Computed values

r2SCAN+rVV10 gives the tetragonal ZnF2(110)/tetragonal ScVO4(100) interface a work of separation (WoS) of 0.868 J/m², a smallest cross-interface atomic separation of 1.99 angstrom and an interface dipole potential step ΔV of 0.555 eV.
r2SCAN+rVV10 predicts that the cubic Ag(110)/tetragonal AlInP2(100) [zincblende (110)] interface (remark: this method failed a lab check: work of separation) has a work of separation (WoS) of 1.41 J/m².
r2SCAN+rVV10 with HSE06 band edges gives tetragonal Cs2HgO2(001)/cubic SrTiO3(100) a ΔEv (film relative to the substrate) of 2.45 eV and a ΔEc (film relative to the substrate) of 2.53 eV.
r2SCAN+rVV10 gives the cubic Ta(110)/monoclinic ScAl3N4(010) [wurtzite (11-20)] interface (remark: this method failed a lab check: work of separation) a work of separation (WoS) of 2.69 J/m².
r2SCAN+rVV10 gives the cubic LuMg(111)/cubic Cu(111) interface a work of separation (WoS) of 2.72 J/m², a smallest cross-interface atomic separation of 2.45 angstrom and a junction contact potential of -1.94 eV.
r2SCAN+rVV10 predicts that the orthorhombic Bi2O2S(011)/cubic Ge(100) interface has a work of separation (WoS) of 0.843 J/m², a smallest cross-interface atomic separation of 1.95 angstrom and an interface dipole potential step ΔV of -1.63 eV.
r2SCAN+rVV10 predicts that the hexagonal NbSe2(0001)/tetragonal ZnP2(001) interface has a smallest cross-interface atomic separation of 2.46 angstrom and an interface dipole potential step ΔV of 1.25 eV.
r2SCAN+rVV10 gives the orthorhombic ZnSiN2(010)/tetragonal HfO2(100) interface, coincidence cell 2 a work of separation (WoS) of 1.95 J/m², a smallest cross-interface atomic separation of 1.62 angstrom and an interface dipole potential step ΔV of 2.13 eV.
r2SCAN+rVV10 gives TiS2 in bilayer form (remark: this method failed a lab check: work of separation) a reversible work of separation per unit interface area of 0.323 J/m².
HSE06 with r2SCAN's spin-orbit shift gives a vertical SnS2/ZrNCl heterostructure of monolayers a calculated energy gap of the bottom layer of 2.88 eV and a calculated energy gap of the top layer of 2.46 eV.
r2SCAN+rVV10 gives the cubic TmAu(100)/rhombohedral ScBO3(10-14) interface, coincidence cell 2 a smallest cross-interface atomic separation of 2.17 angstrom and an interface dipole potential step ΔV of 0.745 eV.
r2SCAN+rVV10 with HSE06 band edges gives trigonal Cs2PtC2(10-10)/cubic Gd2O3(110) (remark: 4f levels left out) a ΔEv (film relative to the substrate) of 2.51 eV and a ΔEc (film relative to the substrate) of -1.37 eV.
r2SCAN+rVV10 with HSE06 band edges gives the orthorhombic NiB(010)/cubic Ca3SnO(100) interface, coincidence cell 3 (remark: this method failed a lab check: a barrier's change between two metals on one substrate) a Schottky barrier to the conduction band of 0.773 eV and a Schottky barrier to the valence band of -0.532 eV.
r2SCAN+rVV10 gives the orthorhombic Ag2SO4(111)/tetragonal SnO2(100) interface, coincidence cell 2 a work of separation (WoS) of 0.930 J/m², a smallest cross-interface atomic separation of 2.04 angstrom and an interface dipole potential step ΔV of -1.47 eV.
r2SCAN with HSE06 band edges gives a film of Ba on CdS(0001) (remark: this method failed a lab check: a barrier's change between two contacts on one III–V crystal; this method failed a lab check: a barrier's change between two nitrides or other such compounds on Si or Ge) a Schottky barrier to the conduction band of -0.326 eV and a Schottky barrier to the valence band of 2.49 eV.
r2SCAN+rVV10 predicts that Fm-3m Ag(110) on I41/amd ScVO4(101) has a smallest cross-interface atomic separation of 2.34 angstrom and an interface dipole potential step ΔV of 0.572 eV.